## CsSnS3 (#2)
r²SCAN+rVV10 results
shear modulus: 9 GPa
Young's modulus: 23 GPa

## NbMo (#221)
r2SCAN results
shear modulus: 78 GPa
Young's modulus: 209 GPa

## VSbO5 (#15)
r²SCAN+U results
shear modulus: 41 GPa
Young's modulus: 99 GPa

## Ca3Pt4Al7 (#139)
r2SCAN results
shear modulus: 23 GPa
Young's modulus: 62 GPa

## Ca2Sb2O7 (Imma)
r²SCAN+rVV10 results
shear modulus: 98 GPa
Young's modulus: 243 GPa

## Gd3Pd2Tl3 (P-62m)
r2SCAN results
shear modulus: 30 GPa
Young's modulus: 80 GPa

## Ta3O8 (#51)
r2SCAN results
shear modulus: 79 GPa
Young's modulus: 209 GPa

## YRh3P2 (C2/m)
r2SCAN results
shear modulus: 80 GPa
Young's modulus: 209 GPa